Relaxed structures from a DFT study of these cases:
- C on O's site with added H near the interface of amorphous SiO2 on amorphous InGaZnO4
- C on O's site near the interface of amorphous SiO2 on amorphous InGaZnO4

They can include metastable forms and reference structures, such as a clean host or a free molecule. Learned potentials proposed many of the starting structures, and made any amorphous part.

A periodic cell (CGa20In20O149Si35Zn20, charge +1, net moment 1 μB), relaxed in r2SCAN:
245
Lattice="11 0 0 0 11 0 0 0 26.3236" pbc="T T T"
O 6.855 4.564 0.012
O 7.612 9.982 0.148
Si 9.308 10.099 0.103
O 4.717 10.3 0.111
O 6.705 1.911 0.415
O 9.741 0.566 0.474
O 1.528 7.486 0.518
Zn 8.825 2.169 0.629
O 4.619 3.77 0.594
Zn 0.435 5.795 0.591
Ga 6.277 0.171 0.719
O 2.132 2.511 0.734
O 2.057 10.424 0.812
In 5.39 5.824 0.934
O 9.53 6.037 1.004
O 6.615 7.508 1.175
O 9.986 9.047 1.169
In 8.618 7.588 1.905
Ga 0.918 8.745 1.886
Zn 3.007 3.889 1.968
In 1.898 1.013 2.195
O 9.068 3.247 2.205
O 1.082 4.755 2.198
O 6.082 10.807 2.486
Zn 4.636 9.392 2.644
O 4.321 5.426 2.695
O 2.721 8.467 2.814
Ga 10.716 3.63 2.871
O 10.98 7.494 3.084
O 6.04 2.869 3.169
O 0.739 10.257 3.152
O 3.527 10.943 3.297
O 0.491 2.045 3.358
O 3.179 2.549 3.429
Zn 7.891 2.498 3.5
Zn 3.688 7.019 3.733
O 8.187 8.56 3.694
Ga 5.588 4.536 3.779
Zn 7.427 10.305 3.848
O 7.051 5.657 3.915
Zn 0.837 5.934 3.897
In 5.05 1.228 3.977
Ga 2.277 9.846 4.129
O 8.588 0.83 4.241
O 5.158 8.252 4.213
O 10.395 4.555 4.505
In 10.673 0.612 4.657
Zn 6.857 7.429 4.848
In 10.004 8.199 4.791
O 2.452 6.164 4.952
Ga 2.577 2.224 5.15
O 6.186 10.923 5.262
O 1.788 0.57 5.391
In 8.437 4.957 5.368
O 4.814 4.602 5.45
O 7.338 3.161 5.588
O 2.689 9.031 5.692
O 10.582 9.859 5.795
O 4.284 1.912 5.909
O 8.654 6.97 5.877
Zn 5.056 9.358 5.907
O 0.26 7.033 6.111
O 1.895 3.582 6.238
O 10.15 1.86 6.309
Zn 10.904 3.653 6.303
Ga 3.192 4.969 6.264
In 7.955 1.218 6.351
Ga 1.98 7.529 6.5
Ga 5.671 3.494 6.717
O 6.219 7.944 6.853
In 2.018 10.494 7.235
O 9.484 4.768 7.288
O 3.228 6.435 7.411
Ga 10.04 6.633 7.477
O 4.284 10.141 7.547
O 8.133 10.476 7.504
Ga 4.543 0.963 7.629
O 6.17 1.82 7.599
O 6.579 4.908 7.673
Zn 10.016 9.846 7.658
O 4.031 3.928 7.902
Ga 7.523 8.757 7.872
Zn 5.365 6.576 8.025
O 2.796 1.256 8.227
O 1.676 8.602 8.179
Zn 10.422 1.659 8.327
O 9.241 8.107 8.306
O 8.538 2.184 8.428
Ga 2.472 3.033 8.486
O 0.352 10.972 8.463
Ga 7.998 4.008 8.56
O 0.63 3.23 8.73
O 0.444 6.14 8.724
Ga 6.895 1.4 9.371
In 2.335 6.948 9.402
O 4.428 7.595 9.487
Ga 10.834 4.663 9.598
O 6.851 8.992 9.589
O 5.098 0.679 9.677
In 4.787 9.594 9.679
O 6.72 3.237 9.899
Zn 4.973 4.159 9.865
O 9.001 4.861 9.896
Zn 0.979 9.612 9.941
O 3.239 3.048 10.267
O 3.491 5.598 10.631
O 6.262 5.902 10.598
O 2.889 10.101 10.734
O 10.339 10.211 10.822
O 7.707 0.597 10.851
In 3.23 1.112 10.937
In 8.39 9.506 10.857
O 1.419 7.983 11.091
Ga 7.986 5.773 11.188
O 9.85 2.405 11.324
O 0.6 4.918 11.267
Ga 4.815 6.765 11.3
Zn 2.44 4.255 11.547
O 9.027 7.226 11.637
In 7.827 2.59 11.733
Ga 10.632 0.782 11.767
O 1.33 1.49 11.924
O 4.738 8.487 12.084
O 5.775 2.555 12.283
In 0.218 6.821 12.326
Zn 10.659 3.713 12.507
O 7.818 4.557 12.583
In 2.658 8.937 12.72
O 7.513 9.284 12.797
O 3.685 1.195 13.047
O 4.658 5.748 13.169
O 9.902 10.935 13.335
O 2.241 6.845 13.399
Zn 7.938 0.109 13.529
Si 5.19 1.624 13.506
O 2.529 4.154 13.475
Zn 8.571 7.831 13.498
Ga 5.648 9.338 13.511
O 5.987 0.197 13.591
O 10.442 5.345 13.613
In 6.075 4.262 13.72
O 10.452 8.284 13.7
O 1.324 10.153 13.803
In 1.924 1.95 13.95
O 8.248 2.001 13.896
Si 3.167 5.61 13.924
O 10.885 2.543 14.055
Si 10.795 9.809 14.148
O 3.939 9.42 14.473
O 5.282 2.654 14.742
Si 9.488 2.405 14.873
O 6.333 8.428 14.957
Si 9.801 5.299 15.085
O 7.014 5.743 15.053
C 8.313 6.405 15.113
O 9.145 3.88 15.462
O 3.473 5.673 15.522
O 10.196 9.897 15.672
Si 6.892 7.26 15.8
O 2.236 2.093 15.907
O 9.706 1.429 16.13
Si 3.984 9.8 16.066
O 10.879 5.756 16.173
O 5.274 10.755 16.282
O 2.677 10.584 16.595
O 7.82 10.725 16.618
Si 9.434 10.932 16.661
O 4.197 8.521 17.035
Si 2.46 1.115 17.141
O 4.485 3.872 17.106
Si 3.471 5.113 17.05
Si 6.423 0.238 17.293
O 6.42 7.103 17.293
O 6.306 1.847 17.446
O 1.95 4.8 17.52
Si 0.488 5.492 17.642
O 3.754 1.546 18.039
Si 4.968 2.61 17.988
Si 4.992 7.523 18.008
O 1.201 1.147 18.149
O 4.084 6.202 18.096
O 9.975 10.744 18.159
O 0.618 6.975 18.28
O 10.486 4.567 18.513
O 6.276 10.577 18.767
Si 10.912 0.762 19.012
O 9.996 2.069 19.306
O 5.517 8.149 19.404
O 5.357 3.157 19.465
Si 1.132 7.396 19.742
O 2.568 8.153 19.673
Si 10.266 3.582 19.784
Si 5.715 9.678 19.976
O 0.363 0.054 20.381
O 3.07 4.014 20.409
O 0.102 8.415 20.466
O 4.217 10.048 20.479
O 1.306 6.047 20.602
O 0.598 3.535 20.685
Si 4.649 3.896 20.698
O 9.047 4.121 20.724
O 5.173 5.421 20.89
Si 3.246 8.856 20.98
Si 1.733 4.578 21.1
Si 0.53 9.75 21.304
O 6.64 9.805 21.284
O 3.987 7.695 21.846
O 2.056 9.545 21.819
O 4.896 3.062 22.058
Si 4.963 6.437 22.13
Si 8.768 3.968 22.312
O 6.44 6.977 22.454
O 7.48 3.038 22.563
O 10.657 9.934 22.621
O 1.915 4.697 22.694
Si 6.631 10.383 22.823
O 5.964 0.856 22.886
O 8.846 8.062 22.873
Si 6.038 2.453 23.021
O 10.112 3.421 23.022
O 8.498 5.416 23.059
O 8.197 10.615 23.193
Si 7.814 6.893 23.255
O 4.354 5.568 23.381
Si 9.349 9.517 23.421
Si 2.894 5.052 23.915
O 5.938 9.38 23.861
O 5.722 2.905 24.546
Si 10.538 3.43 24.593
O 2.322 6.342 24.729
O 0.708 2.341 24.826
O 2.939 3.692 24.807
O 7.544 6.941 24.864
O 9.717 9.471 24.986
O 2.967 0.917 25.142
O 2.815 9.083 25.081
O 10.88 4.921 25.185
O 9.103 3.167 25.346
Si 2.216 2.362 25.439
In 8.685 5.269 25.647
Si 2.726 7.571 25.708
In 6.144 8.466 25.652
Si 3.123 10.468 25.908
Si 5.92 3.227 26.114
O 4.28 7.277 26.189

A periodic cell (CGa20In20O149Si35Zn20, charge +1, net moment 1 μB), relaxed in r2SCAN:
245
Lattice="11 0 0 0 11 0 0 0 26.3236" pbc="T T T"
O 6.89 4.542 0.015
Si 9.332 10.088 0.11
O 4.745 10.282 0.105
O 7.638 9.97 0.173
O 6.728 1.891 0.421
O 9.774 0.554 0.48
O 1.56 7.47 0.523
Zn 8.846 2.152 0.617
O 4.65 3.752 0.583
Zn 0.462 5.782 0.587
Ga 6.292 0.152 0.733
O 2.164 2.502 0.736
O 2.084 10.413 0.818
In 5.419 5.8 0.936
O 9.557 6.02 1.007
O 6.65 7.479 1.171
O 10.013 9.034 1.171
In 8.646 7.575 1.904
Ga 0.931 8.736 1.885
Zn 3.018 3.878 1.97
In 1.895 1.005 2.197
O 9.065 3.237 2.195
O 1.08 4.737 2.202
O 6.073 10.792 2.502
O 4.321 5.413 2.688
Zn 4.628 9.384 2.676
O 2.725 8.462 2.828
Ga 10.706 3.623 2.873
O 10.976 7.489 3.085
O 0.738 10.253 3.149
O 6.023 2.854 3.179
O 3.518 10.937 3.321
O 0.479 2.036 3.358
O 3.165 2.545 3.441
Zn 7.876 2.486 3.473
Zn 3.683 7.002 3.739
O 8.175 8.548 3.688
Ga 5.571 4.522 3.793
O 7.033 5.641 3.929
Zn 0.825 5.921 3.885
Zn 7.417 10.291 3.866
In 5.043 1.213 3.999
Ga 2.261 9.84 4.142
O 8.567 0.832 4.242
O 5.149 8.237 4.252
O 10.378 4.541 4.515
In 10.652 0.615 4.66
In 9.981 8.187 4.786
O 2.432 6.153 4.938
Zn 6.843 7.414 4.872
Ga 2.561 2.22 5.158
O 6.181 10.905 5.288
O 1.759 0.571 5.401
In 8.418 4.946 5.382
O 4.781 4.595 5.457
O 7.301 3.163 5.603
O 2.661 9.021 5.707
O 10.568 9.852 5.78
O 4.264 1.898 5.915
O 8.619 6.966 5.88
Zn 5.039 9.325 5.952
O 0.209 7.02 6.11
O 10.111 1.865 6.32
O 1.881 3.563 6.28
Zn 10.88 3.658 6.324
Ga 3.167 4.986 6.277
In 7.917 1.232 6.353
Ga 1.918 7.527 6.497
Ga 5.649 3.513 6.733
O 6.218 7.942 6.928
In 1.996 10.496 7.243
O 9.457 4.775 7.312
O 3.043 6.396 7.441
Ga 9.995 6.646 7.49
O 8.155 10.519 7.516
Ga 4.513 0.971 7.639
O 6.139 1.834 7.622
Zn 10.027 9.84 7.641
O 4.26 10.149 7.564
O 6.59 4.917 7.676
O 4.015 3.908 7.905
Ga 7.513 8.826 7.88
O 2.759 1.257 8.221
O 1.596 8.63 8.184
Zn 10.365 1.665 8.335
Zn 5.635 6.6 8.323
O 9.213 8.135 8.312
Ga 2.405 3.035 8.434
O 8.497 2.219 8.471
O 0.318 10.998 8.473
Ga 7.972 4.029 8.592
O 0.568 3.249 8.737
O 0.356 6.179 8.773
Ga 6.832 1.46 9.406
In 2.289 6.957 9.384
O 4.361 7.621 9.484
Ga 10.773 4.681 9.615
O 6.832 9.067 9.598
O 5.05 0.702 9.704
In 4.75 9.609 9.704
Zn 4.852 4.108 9.823
O 6.636 3.292 9.932
O 8.944 4.877 9.95
Zn 0.934 9.635 9.946
O 3.138 3.04 10.242
O 6.269 6.077 10.438
O 3.474 5.572 10.58
O 2.833 10.111 10.731
In 8.377 9.612 10.841
O 7.684 0.692 10.873
In 3.152 1.121 10.945
O 10.329 10.288 10.864
O 1.369 7.993 11.078
Ga 7.916 5.837 11.21
O 0.529 4.957 11.291
Ga 4.775 6.738 11.303
O 9.783 2.471 11.407
Zn 2.369 4.277 11.507
O 8.949 7.286 11.683
Ga 10.6 0.855 11.827
In 7.753 2.694 11.786
O 1.286 1.575 11.973
O 4.74 8.512 12.019
O 5.728 2.534 12.346
In 0.119 6.892 12.311
Zn 10.623 3.78 12.56
O 7.632 4.658 12.61
In 2.678 8.91 12.691
O 7.566 9.481 12.782
O 3.618 1.12 13.046
O 4.569 5.733 13.089
O 9.907 0.023 13.404
O 2.449 4.177 13.437
O 2.174 6.864 13.386
Si 5.115 1.567 13.522
Zn 8.439 7.919 13.546
Ga 5.707 9.264 13.469
O 5.944 0.16 13.646
Zn 7.914 0.236 13.616
O 10.339 5.431 13.619
O 10.321 8.339 13.715
O 1.316 10.062 13.742
In 5.972 4.254 13.896
Si 3.107 5.626 13.896
In 1.936 2.076 13.981
O 8.215 2.109 13.988
O 10.858 2.641 14.103
Si 10.787 9.845 14.156
O 6.601 7.754 14.272
O 4.075 9.233 14.501
O 5.103 2.568 14.768
Si 9.475 2.51 14.954
Si 9.934 5.37 15.18
O 9.16 3.998 15.535
O 6.373 5.375 15.542
O 3.409 5.626 15.488
C 8.724 6.72 15.469
Si 6.893 6.861 15.618
O 10.319 9.972 15.71
O 2.12 2.188 15.961
O 0.218 5.553 16.119
Si 4.003 9.761 16.058
O 9.718 1.499 16.182
O 5.373 10.585 16.286
O 2.719 10.675 16.369
O 7.882 10.728 16.533
Si 9.485 10.974 16.669
O 6.442 7.633 16.941
Si 3.616 5.108 17.019
Si 2.462 1.123 17.097
O 4.512 3.791 17.063
O 4.019 8.563 17.14
Si 6.493 0.18 17.271
O 6.327 1.785 17.389
O 2.161 4.862 17.698
Si 0.654 5.436 17.666
Si 4.998 2.55 17.948
O 4.418 6.173 17.943
Si 5.103 7.616 17.877
O 3.784 1.479 17.982
O 1.249 1.015 18.154
O 9.958 10.745 18.183
O 0.615 6.945 18.265
O 10.617 4.508 18.495
O 6.396 10.575 18.769
Si 10.945 0.718 19.033
O 10.063 2.047 19.312
O 5.654 8.126 19.316
O 5.375 3.086 19.434
O 2.606 8.076 19.64
Si 1.153 7.358 19.724
Si 10.351 3.556 19.783
Si 5.809 9.636 19.939
O 0.374 0.022 20.413
O 3.134 4.018 20.433
O 4.288 9.978 20.397
O 0.147 8.39 20.46
O 1.312 6.006 20.586
O 0.673 3.484 20.698
Si 4.713 3.849 20.681
O 9.128 4.115 20.711
O 5.28 5.359 20.878
Si 3.312 8.8 20.918
Si 1.783 4.558 21.106
Si 0.595 9.709 21.311
O 6.691 9.764 21.276
O 4.057 7.642 21.783
O 2.139 9.511 21.768
O 4.957 3.01 22.039
Si 5.029 6.39 22.099
Si 8.826 3.954 22.295
O 6.491 6.954 22.448
O 7.538 3.021 22.538
O 1.942 4.697 22.7
O 10.765 9.859 22.663
Si 6.71 10.355 22.806
O 6.043 0.827 22.884
O 8.903 8.033 22.874
Si 6.104 2.425 23.009
O 10.162 3.404 23.018
O 8.546 5.395 23.05
O 8.285 10.593 23.14
Si 7.863 6.871 23.25
O 4.396 5.539 23.355
Si 9.416 9.485 23.418
Si 2.94 5.036 23.909
O 6.031 9.36 23.862
O 5.783 2.885 24.533
Si 10.576 3.416 24.589
O 2.375 6.322 24.735
O 0.745 2.328 24.831
O 2.982 3.672 24.799
O 7.586 6.917 24.86
O 9.733 9.456 24.995
O 2.999 0.902 25.148
O 2.842 9.067 25.087
O 10.913 4.907 25.186
O 9.139 3.15 25.338
Si 2.253 2.35 25.44
In 8.717 5.25 25.647
Si 2.762 7.555 25.715
In 6.186 8.444 25.654
Si 3.151 10.454 25.913
Si 5.954 3.208 26.106
O 4.315 7.268 26.2

A periodic cell (CGa20In20O149Si35Zn20, charge +2), relaxed in r2SCAN:
245
Lattice="11 0 0 0 11 0 0 0 26.3236" pbc="T T T"
O 6.862 4.53 0.065
Si 9.288 10.115 0.115
O 7.592 9.985 0.189
O 6.662 1.894 0.421
O 4.583 10.303 0.383
O 9.722 0.572 0.532
O 4.591 3.782 0.579
Zn 0.458 5.799 0.594
O 1.532 7.481 0.551
Zn 8.778 2.168 0.675
O 2.034 2.573 0.725
Ga 6.256 0.16 0.769
O 1.865 10.431 0.795
In 5.418 5.809 0.949
O 9.572 6 1.119
O 6.75 7.42 1.193
O 9.968 9.043 1.161
Zn 2.954 3.962 1.917
Ga 0.821 8.847 1.855
In 8.707 7.577 2.065
In 1.71 1.09 2.151
O 9.049 3.198 2.276
O 1.035 4.83 2.277
Zn 4.462 9.533 2.445
O 6.081 10.926 2.566
O 4.293 5.487 2.683
O 2.468 8.563 2.836
Ga 10.631 3.754 2.959
O 3.386 0.037 3.156
O 6.038 3.019 3.167
O 10.761 7.614 3.184
O 0.597 10.419 3.154
O 3.142 2.636 3.337
O 0.509 2.217 3.533
Zn 7.854 2.601 3.634
Zn 3.503 7.084 3.567
In 4.921 1.364 3.77
Ga 5.561 4.654 3.808
O 8.091 8.644 3.836
Zn 0.685 6.059 3.931
O 4.977 8.338 3.942
O 7.067 5.758 4.004
Ga 2.165 9.991 4.125
Zn 7.238 10.395 4.082
O 8.48 0.878 4.395
O 10.213 4.714 4.569
Zn 6.597 7.533 4.634
In 10.617 0.686 4.691
O 2.358 6.274 4.908
Ga 2.466 2.35 5.028
In 9.897 8.349 4.956
O 5.7 10.987 5.317
O 1.847 0.641 5.363
O 4.823 4.831 5.479
O 7.306 3.241 5.637
In 8.255 5.175 5.65
O 2.682 9.104 5.649
O 4.312 2.204 5.72
Zn 4.77 9.222 5.788
O 10.839 9.924 5.851
O 1.856 3.689 6.162
Ga 3.134 5.068 6.187
O 0.196 7.098 6.169
O 10.202 1.953 6.346
Zn 10.861 3.793 6.267
O 8.6 7.24 6.303
In 8.04 1.379 6.49
Ga 1.928 7.622 6.456
O 6.071 7.912 6.609
Ga 5.589 3.543 6.687
O 8.237 10.312 6.939
Ga 4.677 0.807 6.955
In 2 10.572 7.253
O 9.496 4.874 7.393
O 3.162 6.506 7.361
Ga 7.581 8.652 7.501
O 4.271 10.101 7.537
O 6.122 1.748 7.632
O 6.64 4.967 7.591
Ga 10.089 6.768 7.644
Zn 10.053 9.984 7.651
O 3.013 1.282 7.95
O 4.047 4.017 7.875
Zn 5.31 6.631 7.921
O 1.639 8.663 8.162
Zn 10.461 1.78 8.361
O 8.543 2.243 8.434
Ga 2.566 2.964 8.428
O 9.338 8.304 8.531
O 0.359 0.076 8.563
Ga 7.972 4.043 8.585
O 0.721 3.271 8.723
O 0.417 6.189 8.85
O 6.886 9.096 9.2
In 2.362 6.984 9.353
Ga 6.661 1.431 9.467
O 4.448 7.589 9.452
Ga 10.839 4.636 9.621
In 4.82 9.597 9.574
Zn 4.896 4.19 9.793
O 6.634 3.293 9.869
O 8.986 4.749 10.008
Zn 1.034 9.631 9.977
O 5.141 0.566 10.07
O 3.245 2.965 10.226
O 3.499 5.552 10.527
In 8.542 9.188 10.454
O 6.317 5.973 10.56
O 7.853 0.741 10.734
O 2.88 10.069 10.738
In 3.301 1.061 11.024
O 10.37 10.146 10.954
O 1.48 7.957 11.063
Ga 7.975 5.781 11.246
O 9.945 2.439 11.327
O 0.6 4.902 11.29
Ga 4.812 6.693 11.286
Zn 2.45 4.218 11.464
O 9.097 7.207 11.542
Ga 10.718 0.796 11.64
In 7.898 2.788 11.636
O 1.38 1.479 11.993
O 4.766 8.391 12.076
In 0.233 6.839 12.239
O 5.881 2.465 12.341
O 7.489 9.33 12.329
Zn 7.657 0.22 12.616
Zn 10.761 3.703 12.574
O 7.763 4.627 12.682
In 2.763 8.847 12.705
O 3.713 1.155 13.11
O 4.536 5.633 13.054
Zn 8.542 8.052 13.309
O 2.42 4.122 13.406
O 2.176 6.807 13.412
Si 5.25 1.516 13.539
Ga 5.784 9.166 13.475
O 5.984 0.05 13.575
O 10.198 0.127 13.567
O 8.328 1.817 13.648
O 10.43 5.412 13.615
O 10.403 8.331 13.594
In 5.997 4.22 13.845
Si 3.104 5.556 13.902
O 1.466 9.94 13.877
In 2.016 2.051 13.995
O 10.874 2.629 14.167
Si 10.933 9.727 14.226
Si 9.712 1.535 14.412
O 6.948 7.932 14.428
O 4.186 9.148 14.549
O 5.312 2.503 14.792
Si 10.21 5.531 15.162
O 6.067 5.54 15.385
O 3.332 5.523 15.503
O 8.717 4.83 15.739
C 8.607 6.129 15.683
Si 6.854 6.862 15.668
O 10.295 9.719 15.723
O 9.684 1.208 15.982
O 2.223 2.189 15.96
O 0.4 5.328 16.146
Si 4.092 9.739 16.082
O 5.447 10.586 16.313
O 2.803 10.665 16.364
Si 9.506 10.756 16.712
O 7.922 10.53 16.82
O 4.634 3.763 17.047
Si 3.687 5.048 17.021
O 6.511 7.586 17.046
Si 2.563 1.115 17.092
O 4.085 8.564 17.191
Si 6.521 0.124 17.387
O 6.429 1.742 17.479
Si 0.761 5.291 17.743
O 2.271 4.76 17.787
O 4.45 6.146 17.935
Si 5.134 7.59 17.938
O 3.873 1.465 17.984
Si 5.088 2.532 17.972
O 1.344 1.046 18.141
O 0.612 6.828 18.246
O 10.155 10.632 18.163
O 10.688 4.363 18.506
O 6.266 10.568 18.886
Si 0.075 0.65 19.022
O 10.128 1.926 19.328
O 5.628 8.085 19.399
O 5.382 3.105 19.461
Si 1.075 7.293 19.729
O 2.543 7.979 19.675
Si 10.398 3.432 19.816
Si 5.708 9.598 20.036
O 0.065 8.35 20.422
O 0.544 10.95 20.384
O 3.148 4.115 20.477
O 4.174 9.895 20.472
O 1.168 5.94 20.599
Si 4.718 3.857 20.711
O 9.139 3.988 20.683
O 0.71 3.398 20.753
O 5.369 5.328 20.953
Si 3.231 8.686 20.974
Si 1.758 4.545 21.149
Si 0.555 9.639 21.308
O 6.566 9.729 21.389
O 4 7.538 21.818
O 2.044 9.319 21.862
O 4.901 2.979 22.052
Si 5.034 6.351 22.159
Si 8.787 3.917 22.265
O 7.492 2.998 22.532
O 6.44 7.01 22.558
O 10.655 9.91 22.595
O 1.912 4.739 22.736
O 8.514 5.397 22.909
O 8.877 8.042 22.894
Si 6.611 10.352 22.901
O 5.961 0.828 22.962
Si 6.055 2.426 23.029
O 10.103 3.394 23.042
Si 7.872 6.841 23.241
O 8.19 10.585 23.204
O 4.402 5.488 23.406
Si 9.358 9.507 23.421
Si 2.931 5.025 23.941
O 5.925 9.414 24.014
O 5.747 2.931 24.541
Si 10.521 3.413 24.607
O 0.689 2.313 24.811
O 2.946 3.642 24.797
O 2.406 6.302 24.808
O 7.647 6.855 24.866
O 9.709 9.504 24.996
O 2.829 9.073 25.145
O 2.958 0.904 25.223
O 10.875 4.903 25.214
Si 2.185 2.352 25.439
O 9.099 3.155 25.389
In 6.285 8.367 25.686
In 8.711 5.244 25.77
Si 2.759 7.558 25.77
Si 3.046 10.456 25.991
Si 5.901 3.221 26.117
O 4.32 7.313 26.281

A periodic cell (CGa20In20O149Si35Zn20, charge +2), relaxed in r2SCAN:
245
Lattice="11 0 0 0 11 0 0 0 26.3236" pbc="T T T"
O 6.876 4.541 0.043
Si 9.32 10.098 0.104
O 7.621 9.982 0.151
O 4.652 10.268 0.255
O 6.696 1.897 0.403
O 9.76 0.557 0.508
O 1.542 7.46 0.529
Zn 8.815 2.149 0.615
O 4.616 3.776 0.581
Zn 0.462 5.778 0.573
Ga 6.272 0.157 0.715
O 2.077 2.515 0.709
O 1.961 10.398 0.79
In 5.428 5.811 0.962
O 9.568 5.994 1.051
O 6.705 7.457 1.178
O 9.997 9.032 1.153
Zn 2.992 3.911 1.905
Ga 0.882 8.778 1.859
In 8.691 7.566 1.969
In 1.807 1.025 2.151
O 9.093 3.192 2.212
O 1.075 4.772 2.22
Zn 4.542 9.464 2.512
O 6.073 10.868 2.493
O 4.296 5.456 2.687
O 2.602 8.507 2.816
Ga 10.698 3.669 2.902
O 10.886 7.536 3.107
O 0.665 10.332 3.137
O 6.04 2.943 3.164
O 3.454 10.974 3.226
O 3.182 2.576 3.33
O 0.555 2.138 3.491
Zn 7.866 2.512 3.494
Zn 3.62 7.061 3.667
O 8.163 8.606 3.726
Ga 5.552 4.586 3.795
In 4.981 1.288 3.864
O 7.03 5.703 3.92
Zn 0.786 5.981 3.88
Zn 7.339 10.335 3.903
O 5.092 8.313 4.073
Ga 2.211 9.905 4.121
O 8.539 0.85 4.277
O 10.313 4.619 4.511
In 10.627 0.634 4.67
Zn 6.768 7.482 4.756
In 9.962 8.241 4.849
O 2.401 6.228 4.932
Ga 2.438 2.294 4.997
O 6.031 10.999 5.255
O 1.793 0.593 5.358
In 8.374 5.034 5.41
O 4.78 4.72 5.463
O 7.272 3.221 5.629
O 2.679 9.06 5.671
O 4.217 2.057 5.768
Zn 4.933 9.36 5.799
O 10.739 9.861 5.813
O 8.598 7.053 5.97
O 1.815 3.631 6.133
Ga 3.111 4.99 6.23
O 0.217 7.046 6.156
O 10.117 1.89 6.317
Zn 10.843 3.693 6.293
In 7.896 1.283 6.37
Ga 1.947 7.563 6.469
Ga 5.599 3.545 6.698
O 6.115 7.943 6.722
O 8.165 10.388 7.202
In 1.905 10.517 7.205
Ga 4.446 0.972 7.282
O 9.42 4.811 7.323
O 3.161 6.447 7.401
Ga 10.011 6.671 7.535
O 4.249 10.17 7.487
O 6.027 1.828 7.618
Zn 10.005 9.861 7.624
O 6.499 4.939 7.697
Ga 7.492 8.724 7.676
O 3.938 3.945 7.878
Zn 5.277 6.61 7.927
O 2.795 1.252 8.116
O 1.64 8.63 8.182
Zn 10.338 1.692 8.332
O 8.43 2.207 8.384
O 9.192 8.161 8.356
O 0.281 0.005 8.493
Ga 2.436 2.986 8.504
Ga 7.94 4.034 8.545
O 0.598 3.235 8.72
O 0.379 6.151 8.797
Ga 6.662 1.489 9.405
In 2.297 6.957 9.389
O 4.394 7.624 9.441
O 6.789 9.123 9.359
Ga 10.812 4.64 9.639
In 4.711 9.643 9.557
Zn 4.883 4.201 9.771
O 5.036 0.658 9.893
O 6.624 3.309 9.915
O 8.973 4.721 9.967
Zn 0.966 9.614 9.958
O 3.184 3.014 10.272
In 8.365 9.714 10.514
O 3.527 5.595 10.609
O 6.32 6.004 10.566
O 7.726 0.729 10.727
O 2.83 10.081 10.737
O 10.339 10.203 10.882
In 3.259 1.085 11.024
O 1.399 7.931 11.107
Ga 7.99 5.755 11.198
Ga 4.845 6.813 11.203
O 0.589 4.883 11.319
O 9.908 2.35 11.387
Zn 2.45 4.272 11.533
O 9.111 7.123 11.606
In 7.879 2.652 11.676
Ga 10.697 0.737 11.87
O 1.387 1.442 12.043
O 4.727 8.475 12.06
O 5.843 2.461 12.328
In 0.187 6.783 12.361
O 7.454 9.476 12.421
Zn 10.698 3.665 12.563
O 7.764 4.573 12.623
In 2.678 8.858 12.69
O 3.744 1.115 13.138
O 4.692 5.751 13.216
Zn 8.517 8.088 13.162
Zn 7.994 0.147 13.358
O 2.236 6.796 13.421
Ga 5.706 9.341 13.408
O 9.964 10.873 13.437
O 2.58 4.137 13.465
Si 5.253 1.56 13.57
O 6.066 0.155 13.746
In 6.023 4.208 13.681
O 10.343 5.304 13.677
O 10.332 8.191 13.756
O 8.321 1.989 13.87
Si 3.197 5.595 13.949
O 1.348 9.922 13.86
In 2.027 2.028 14.014
O 10.948 2.509 14.108
Si 10.809 9.684 14.221
O 6.853 8.179 14.466
O 4.125 9.26 14.512
O 5.299 2.629 14.778
Si 9.545 2.292 14.899
Si 9.931 5.13 15.207
O 7.178 5.633 15.323
O 3.489 5.629 15.548
C 8.365 6.147 15.541
O 9.235 3.74 15.587
Si 7.059 7.352 15.782
O 10.252 9.752 15.757
O 2.261 2.285 15.973
O 9.74 1.279 16.123
Si 4.023 9.792 16.061
O 0.079 5.607 16.192
O 5.414 10.551 16.377
O 2.774 10.757 16.359
Si 9.509 10.808 16.734
O 7.901 10.577 16.782
Si 2.534 1.198 17.107
O 4.628 3.862 17.105
Si 3.585 5.082 17.075
O 6.339 7.524 17.135
O 3.953 8.569 17.128
Si 6.503 0.162 17.391
O 6.386 1.78 17.437
O 2.103 4.779 17.651
Si 0.622 5.425 17.707
O 3.842 1.54 18.012
Si 5.074 2.585 17.991
Si 4.921 7.638 18.007
O 1.298 1.103 18.128
O 4.262 6.19 18.059
O 10.106 10.665 18.212
O 0.661 6.936 18.289
O 10.588 4.5 18.531
O 6.287 10.632 18.904
Si 0.037 0.712 19.031
O 10.099 2.004 19.314
O 5.512 8.183 19.402
O 5.426 3.134 19.473
O 2.595 8.097 19.719
Si 10.35 3.515 19.805
Si 1.142 7.368 19.765
Si 5.706 9.681 20.061
O 0.536 0.026 20.391
O 3.136 4.059 20.398
O 0.114 8.405 20.464
O 1.281 6.01 20.616
O 4.2 10.016 20.561
O 0.678 3.479 20.713
Si 4.708 3.881 20.703
O 9.1 4.051 20.698
O 5.278 5.386 20.928
Si 3.257 8.792 21.046
Si 1.784 4.562 21.112
Si 0.565 9.72 21.327
O 6.622 9.752 21.373
O 4.019 7.627 21.875
O 2.054 9.43 21.904
O 4.904 3.023 22.053
Si 5.023 6.396 22.168
Si 8.789 3.939 22.285
O 7.491 3.023 22.54
O 6.469 6.999 22.506
O 10.636 9.975 22.59
O 1.974 4.697 22.699
O 5.965 0.845 22.925
O 8.887 8.059 22.88
Si 6.62 10.368 22.896
Si 6.054 2.443 23.024
O 10.122 3.393 23.012
O 8.532 5.405 22.984
Si 7.874 6.87 23.249
O 8.186 10.598 23.249
O 4.418 5.519 23.415
Si 9.364 9.521 23.428
Si 2.95 5.012 23.933
O 5.908 9.405 23.96
O 5.746 2.926 24.539
Si 10.543 3.404 24.58
O 0.709 2.304 24.79
O 2.964 3.632 24.792
O 2.385 6.287 24.774
O 7.623 6.9 24.864
O 9.752 9.484 24.989
O 2.833 9.046 25.102
O 2.971 0.878 25.169
O 10.892 4.891 25.184
O 9.108 3.147 25.339
Si 2.208 2.325 25.419
In 8.712 5.242 25.695
Si 2.759 7.537 25.739
In 6.222 8.402 25.677
Si 3.092 10.43 25.939
Si 5.922 3.224 26.113
O 4.315 7.276 26.241
